* Co interstitial in a-TiSi2O6, defect charge +1, E_F at mid-gap, mean over cells (lowest-energy site in each): PBEsol on r2SCAN geometries (remark: not checked against measurements; a learned potential made the glass; charge or spin leaves the guest in some cells; the glass settled further in some cells) dissolution energy relative to bulk Co 1.69 eV, solution energy relative to a free cobalt atom -4.13 eV
* Ti2AlC (titanium aluminum carbide) (P6_3/mmc), P bound to the Al vacancy, 6 Ti and 6 Al around P, counting Al vacancy formation relative to pure Al, P supplied by PH3 with loss of H2: PBEsol on rescaled r2SCAN geometries (remark: not checked against measurements) E_sol (no ZPE) -0.98 eV, dissolution energy with r2SCAN zero-point correction -1.18 eV
* CoSi (P213), S trapped at a vacancy of Co, S next to 3 Co and 5 Si, including the vacancy's formation, S taken from H2S with release of H2, removed Co referred to the pure element: PBEsol on rescaled r2SCAN geometries (remark: not checked against measurements) E_sol (no ZPE) 4.90 eV, dissolution energy with r2SCAN zero-point correction 4.82 eV
* rhodium silicide (Pnma), Na replacing Si: PBEsol on r2SCAN geometries (remark: not checked against measurements) heat of solution of sodium (references: bulk Na and bulk Si) 3.60 eV
* Ni2Al3 (P-3m1), Be on Ni's site: PBEsol on r2SCAN geometries (remark: not checked against measurements) heat of solution of beryllium (references: bulk Be and bulk Ni) 1.39 eV
* purple plague (Fm-3m), Nb replacing Au: r2SCAN (remark: not checked against measurements) heat of solution of niobium (references: bulk Nb and bulk Au) 3.94 eV
* niobium disilicide (P6_222), Re replacing Si, rich limits from the elemental reference phases or the onset of spontaneous vacancy formation, neglecting secondary compound phases: optB86b-vdW on r2SCAN geometries (remark: not checked against measurements) solution energy of Re under Nb-rich conditions, relative to bulk Re 1.67 eV, solution energy of Re under Si-rich conditions, relative to bulk Re 2.47 eV
* Ti2AlN (titanium aluminum nitride) (P6_3/mmc), Mg replacing Al: r2SCAN (remark: not checked against measurements) heat of solution of magnesium (references: bulk Mg and bulk Al) 1.20 eV
* Ca interstitial in a-Al3O3N, defect charge +2, E_F at mid-gap, mean over cells (lowest-energy site in each): PBEsol on r2SCAN geometries (remark: not checked against measurements; a learned potential made the glass; the glass settled further in some cells) dissolution energy relative to bulk Ca -2.04 eV, solution energy relative to a free calcium atom -4.14 eV
* platinum dialuminide (Fm-3m), Os replacing Al, rich limits from the elemental reference phases or the onset of spontaneous vacancy formation, neglecting secondary compound phases: optB86b-vdW on r2SCAN geometries (remark: not checked against measurements) solution energy of Os under Pt-rich conditions, relative to bulk Os 1.42 eV, solution energy of Os under Al-rich conditions, relative to bulk Os 2.75 eV
* one additional Co atom in an amorphous SiOₓ network with x = 1.5, defect charge +2, E_F at mid-gap, mean over cells (lowest-energy site in each): r2SCAN (remark: not checked against measurements; the glass is a bond-switching model) dissolution energy relative to bulk Co 5.01 eV, solution energy relative to a free cobalt atom 0.39 eV
* Ta5N6 (tantalum nitride) (P6_3/mcm), vanadium interstitial defect: optB86b-vdW on r2SCAN geometries (remark: not checked against measurements) dissolution energy of V, referenced to bulk V 0.95 eV
* Sn interstitial in a-SiOCN with 11% H, defect charge +2, E_F at mid-gap, mean over cells (lowest-energy site in each): r2SCAN+rVV10 on r2SCAN geometries (remark: not checked against measurements; the glass is a bond-switching model) dissolution energy relative to bulk Sn 3.10 eV, solution energy relative to a free tin atom -0.29 eV
* an extra Co atom in organosilicate glass (SiCOH) with CH2 as a quarter of its bridges, charge -1, Fermi level at mid-gap, mean over cells' lowest sites: DD-PBE0 on r2SCAN geometries (remark: not checked against measurements; the glass is a bond-switching model) solution energy relative to a free cobalt atom 1.32 eV
* RuSi (Pm-3m), Nb on Si's site, rich limits set by the pure elements or spontaneous vacancies, ignoring other compounds: optB86b-vdW on r2SCAN geometries (remark: not checked against measurements; may not be converged with the cell's size) solution energy of Nb under Ru-rich conditions, relative to bulk Nb 0.42 eV, solution energy of Nb under Si-rich conditions, relative to bulk Nb 1.03 eV
* titanium disilicide (Cmcm), In replacing Si, energetically preferred site among the inequivalent ones: optB86b-vdW on r2SCAN geometries (remark: not checked against measurements) heat of solution of indium (references: bulk In and bulk Si) 1.31 eV
* TiTaN2 (titanium tantalum nitride) (I4_1/amd), H interstitial defect, lowest-energy site, H coordinated by 2 Ta, 2 Ti and 4 N, referenced to H2 gas: r2SCAN (remark: not checked against measurements; the real crystal is probably full of vacancies, unlike this ideal one) E_sol (no ZPE) 1.93 eV, zero-point-corrected energy of solution ΔE_sol 2.08 eV
* ditungsten carbide (P-31m), Cl interstitial defect, most favorable position, Cl surrounded by 8 C and 6 W atoms, supplied by HCl decomposition with H2 evolution: r2SCAN (remark: not checked against measurements) E_sol (no ZPE) 6.25 eV, zero-point-corrected energy of solution ΔE_sol 6.25 eV
* TaB2 (P6/mmm), interstitial Mg: RPBE on r2SCAN geometries (remark: not checked against measurements; it pushes an atom of B off its site) dissolution energy of Mg, referenced to bulk Mg 9.39 eV
* an extra Zr atom in hydrogenated amorphous silicon nitride (SiN:H) with 20% H, charge +4, Fermi level at mid-gap, mean over cells' lowest sites: r2SCAN+rVV10 on r2SCAN geometries (remark: not checked against measurements; the glass is a bond-switching model) dissolution energy relative to bulk Zr 3.87 eV, solution energy relative to a free zirconium atom -2.09 eV
* cobalt disilicide (Fm-3m), Re replacing Si: r2SCAN (remark: not checked against measurements) heat of solution of rhenium (references: bulk Re and bulk Si) 0.73 eV
* molybdenum phosphide (P-6m2), Sn replacing Mo: PBEsol on r2SCAN geometries (remark: not checked against measurements) heat of solution of tin (references: bulk Sn and bulk Mo) 4.97 eV
* Ta2AlC (tantalum aluminum carbide) (P6_3/mmc), Zn replacing Ta: optB86b-vdW on r2SCAN geometries (remark: not checked against measurements) heat of solution of zinc (references: bulk Zn and bulk Ta) 2.69 eV
* RuTi (Pm-3m), Nb on Ru's site, rich limits set by the pure elements or spontaneous vacancies, ignoring other compounds: PBEsol on r2SCAN geometries (remark: not checked against measurements) solution energy of Nb under Ru-rich conditions, relative to bulk Nb 1.52 eV, solution energy of Nb under Ti-rich conditions, relative to bulk Nb 0.01 eV